Calculated properties

| Crystal | System | Theory | Remark | Result |
|---|---|---|---|---|
| hydroxylated α-cristobalite SiO2(101) (single silanols, 4.9 OH/nm²) | O atom (in Cl3HMoO2; bonded to H, O and Mo; donating an H bond to O) of the adsorbed product of the step O-MoCl4* + H2O2 → O-MoCl3(OOH)* + HCl (earlier: MoCl5 binds at O-H and loses Cl as HCl), adsorbate coverage of 0.61 per nm² | PBEsol ΔSCF on r2SCAN+rVV10 geometries | its lab check passed, but had no case like this; the product may have lower forms; less sure, as electrons probably drifted into a level that the hole pulls down | O 1s BE (vs. E_vac of the adsorbate-free surface, one-point calibration to experiment) 540.26 eV; ΔEB(O 1s) relative to the substrate line 2.32 eV |
| hydroxylated monoclinic HfO2(-111), with 2.3 terminal OH and 2.3 bridging OH per nm² | surface O atom (bonded to 3 Hf, and to Hf of the adsorbate; 1.1 Å below the adsorbate-free surface's top heavy atom) beside the adsorbed product of the step O-Hf(C5H5)(NMe2)2* + O → O-Hf(C5H5)(NMe2)(NMeCH2)* + OH (earlier: HfCp(NMe2)3 binds at O-H and loses NMe2 as HNMe2), coverage 0.76 per nm² | HSE06 ΔSCF on r2SCAN+rVV10 geometries | its lab check passed, but had no case like this; the product may have lower forms | O 1s BE (vs. E_vac of the adsorbate-free surface, one-point calibration to experiment) 535.10 eV; ΔEB(O 1s) relative to the substrate line -0.10 eV |
| hydroxylated α-Al2O3(1-102) surface with 4.1 terminal and 4.1 bridging OH groups per nm² | O atom (bonded to H and C; donating an H bond to O) of intact adsorbed acetylacetone (enol), adsorbate coverage of 0.82 per nm² | r2SCAN ΔSCF on r2SCAN+rVV10 geometries | at best metastable, as a reacted form is lower | O 1s BE (vs. E_vac of the adsorbate-free surface, one-point calibration to experiment) 538.26 eV; ΔEB(O 1s) relative to the substrate line 2.44 eV; initial-state contribution to the O 1s core-level shift relative to the substrate peak 2.21 eV; O 1s XPS shift due to final-state effects, measured from the substrate's own peak 0.23 eV |
| hydroxylated anatase TiO2(001) slab with 4.7 terminally bound OH per nm² of surface | surface O atom (bonded to Ti, and to Si of the adsorbate; accepting an H bond from O; 0.1 Å above the adsorbate-free surface's top heavy atom) beside the adsorbed product of the step O-H* + SiH(NMe2)3 → O-SiH(NMe2)2* + HNMe2, adsorbate coverage of 0.78 per nm² | r2SCAN ΔSCF on r2SCAN+rVV10 geometries | its lab check passed, but had no case like this; the real surface's full reconstruction is left out; the product may have lower forms | O 1s BE (vs. E_vac of the adsorbate-free surface, one-point calibration to experiment) 536.63 eV; ΔEB(O 1s) relative to the substrate line 0.98 eV; initial-state contribution to the O 1s core-level shift relative to the substrate peak 0.04 eV; O 1s XPS shift due to final-state effects, measured from the substrate's own peak 0.94 eV |